Calculated properties

PBEsol run on In2AlNSb2 [P3m1] finished: DOS near E_F (about ±0.2 eV) = 0.223 states/eV per atom, G_VRH = 17.79 GPa, aggregate Young's modulus Y (VRH) = 48.16 GPa, single-crystal elastic constant C11 = 73.36 GPa, single-crystal elastic constant C12 = 41.40 GPa, single-crystal elastic constant C13 = 39.62 GPa
HSE06 run on TiZn2Si [P4/mmm], -2% biaxial strain in the (001) plane finished: DOS near E_F (about ±0.2 eV) = 0.224 states/eV per atom, average Fermi velocity = 7.957 10⁵ m/s, E_strain = 10.72 meV/atom, avg. in-plane stress (+ = tension) = -6.104 GPa
rMS-RPBEl run on MgCuIn [#107] finished: DOS near E_F (about ±0.2 eV) = 0.279 states/eV per atom
PBEsol run on Si2GeSn [#156] finished: DOS near E_F (about ±0.2 eV) = 0.048 states/eV per atom
HSE06 run on TiW2N3 [#8] finished: DOS near E_F (about ±0.2 eV) = 0.268 states/eV per atom
r2SCAN run on Cu6ZnGe [P-6m2] finished: DOS near E_F (about ±0.2 eV) = 0.285 states/eV per atom
PBEsol run on InSnSb [#156], +0.75% [0001] uniaxial strain finished: DOS near E_F (about ±0.2 eV) = 0.398 states/eV per atom, average Fermi velocity = 8.915 10⁵ m/s
PBEsol run on Fe6InSi [#123] finished: DOS near E_F (about ±0.2 eV) = 0.758 states/eV per atom, near-E_F spin polarization = -24.69 %, G_VRH = 67.78 GPa, aggregate Young's modulus Y (VRH) = 182.4 GPa, single-crystal elastic constant C11 = 345.2 GPa, single-crystal elastic constant C12 = 77.69 GPa
r2SCAN run on ZrNbAl4 [#216], biaxial ε_∥ = +0.5%, (001) plane finished: DOS near E_F (about ±0.2 eV) = 0.364 states/eV per atom, E_strain = 0.811 meV/atom, avg. in-plane stress (+ = tension) = 1.536 GPa
HSE06 run on Sc4As3S [#65], lattice fixed to that of Sc4As3Se finished: DOS near E_F (about ±0.2 eV) = 0.215 states/eV per atom
LDA run on Ti3MoCN3 [R3m] finished: DOS near E_F (about ±0.2 eV) = 0.416 states/eV per atom
HISS run on TaRh2B4 [#71], -1.5% [001] uniaxial strain finished: DOS near E_F (about ±0.2 eV) = 0.162 states/eV per atom, E_strain = 3.616 meV/atom, uniaxial stress (+ tensile, − compressive) = -8.332 GPa
PBEsol+SOC run on MgHf2Rh [P4mm], at 6 GPa finished: DOS near E_F (about ±0.2 eV) = 0.445 states/eV per atom
optB86b-vdW+U run on LuIrSi3 [I4mm] finished: DOS near E_F (about ±0.2 eV) = 0.265 states/eV per atom
rev-vdW-DF2 run on WPt2 [Immm] finished: DOS near E_F (about ±0.2 eV) = 0.562 states/eV per atom, average Fermi velocity = 5.568 10⁵ m/s
LDA run on CePdP [#194] finished: DOS near E_F (about ±0.2 eV) = 2.772 states/eV per atom, near-E_F spin polarization = 64.25 %, largest single-site spin moment (m_max) = 0.658 Bohr magnetons
optPBE-vdW run on MoNi3 [#59] finished: DOS near E_F (about ±0.2 eV) = 0.814 states/eV per atom
r2SCAN run on Pd3Cu [#194] finished: DOS near E_F (about ±0.2 eV) = 1.079 states/eV per atom
LDA run on PbGe [#25], lattice fixed to that of SnGe finished: DOS near E_F (about ±0.2 eV) = 0.194 states/eV per atom
PBEsol run on SrCaAu2Ga2 [#164], uniaxially strained by +1.5% along [1-100], zero transverse strain finished: DOS near E_F (about ±0.2 eV) = 0.532 states/eV per atom, E_strain = 2.095 meV/atom, uniaxial stress (+ tensile, − compressive) = 1.949 GPa
OFR2 run on CaScTaIr2 [I-4m2] finished: DOS near E_F (about ±0.2 eV) = 0.709 states/eV per atom
SCAN run on SnPtS2Te2 [#156], (0001) biaxial strain, ε_∥ = +2%, ε_⊥ = 0 finished: DOS near E_F (about ±0.2 eV) = 0.274 states/eV per atom
r2SCAN-L run on Ti3Mo2 [#166], biaxial ε_∥ = -1%, (0001) plane finished: DOS near E_F (about ±0.2 eV) = 1.288 states/eV per atom, E_strain = 3.603 meV/atom, avg. in-plane stress (+ = tension) = -3.007 GPa
LDA run on ZrMoAl6 [#123] finished: DOS near E_F (about ±0.2 eV) = 0.439 states/eV per atom